Computed values

r²SCAN predicts that monoclinic V₃BiBa₂O₁₁ (P2₁/c) has a nearest neighbours (V–O) of 1.66 Å, a nearest neighbours (Bi–O) of 2.20 Å and a nearest neighbours (Ba–O) of 2.68 Å.

r2SCAN+rVV10 gives cubic Bi₄Au₃Ce₃ (I4̄3d) a nearest neighbours (Au–Bi) of 2.89 Å and a nearest neighbours (Ce–Au) of 3.14 Å.

r²SCAN gives triclinic AmS₂O₉ (P1̄) a nearest neighbours (S–O) of 1.42 Å and a nearest neighbours (Am–O) of 1.71 Å.

r²SCAN predicts that CaIn(BO3)2 (R-3) has a nearest neighbours (B–O) of 1.37 Å, a nearest neighbours (In–O) of 2.16 Å and a nearest neighbours (Ca–O) of 2.36 Å.